Calculated properties

TASK on r2SCAN geometries gives MgZnO2 (Pmc21) with 12.5% of the Mg sites occupied by Mo (2.6×10²¹ cm⁻³) (ordered alloy, periodic array of neutral dopants, at the undoped r2SCAN lattice, site symmetry 1, no spin-orbit coupling) (remark: not checked against measurements; the host is distorted throughout the cell; another form is close in energy, and other methods may prefer it) a mean energy of the second-lowest majority-spin Mo d level in the conduction band above the valence band edge of 5.12 eV, a second-lowest majority-spin Mo d resonant band minimum in the conduction band relative to the VBM of 4.61 eV, an upper edge of the second-lowest majority-spin Mo d resonance in the conduction band relative to the VBM of 6.60 eV, an occupation of the second-lowest Mo-d state within the conduction band (majority-spin channel) of 0.0 % and a fraction of the second-lowest majority-spin Mo d conduction-band state localized on Mo of 55 %.